First-principles data

Crystal, System, Theory, Remark, Result
Co atom adsorbed on the surface of a freestanding 1T-SnS2 monolayer, -, rev-vdW-DF2, "the adatom has sunk in, nearly as a split interstitial; not checked against measurements", neutral-defect formation energy with μ_Co from hcp Co 0.63 eV
aluminum nitride (AlN), "Ti_Al-Zn_Al associate, charge -1, spin 1/2, about Cs symmetry, nucleus: Al with 4 N at 1.85 to 1.90 Å, 3.19 Å from the atom with the most spin, mean of 2 alike", PBEsol on HSE06 geometries, the isotropic part lacks core polarization, ²⁷Al Fermi contact coupling A_iso 13.9 MHz; b(²⁷Al) = (A∥ − A_iso)/2 1.05 MHz